HSE06-D3(BJ)//r2SCAN+rVV10 with a ωB97M-V cluster correction run on hydroxylated α-cristobalite SiO2(101) (single silanols, 4.9 OH/nm²), reaction O-SnMe(NMe2)2* + NH3 → O-SnMe(NH2)(NMe2)* + HNMe2 (co-reactant's ligand exchange; following O-H* + SnMe(NMe2)3 → O-SnMe(NMe2)2* + HNMe2; the grafted Sn is bonded to one O of the surface), 1.63 nm² cell (remark: r2SCAN+rVV10 missed its lab check on barriers; a barrierless path may exist) finished: reaction barrier with respect to the adsorbed initial state = 0.54 eV, barrier height measured from the separated reactants = -0.10 eV, backward activation energy from the adsorbed product complex = 0.78 eV, overall kinetic barrier (largest E_later − E_earlier over all pairs of states, counting desorption) = 0.89 eV
RPBE//r2SCAN+rVV10 run on Ge(100)(2×1) with two H atoms per dimer (one on each Ge), etch step (*Ge)2(*GeH)Ge• + CCl4(g) → (*Ge)2(*GeH)GeCl + CCl3(g) (the dangling bond taking Cl from CCl4), 1.28 nm² cell (remark: r2SCAN+rVV10 missed its lab check on barriers; semilocal DFT tends to lower or remove radicals' barriers) finished: activation energy E_a with respect to the adsorbed reactant state = 0.06 eV, energy of the transition state with respect to the infinitely separated reactants = 0.19 eV, backward barrier from the surface-bound products = 0.82 eV, overall barrier height (greatest energy of any state above any preceding one, desorption steps included) = 0.19 eV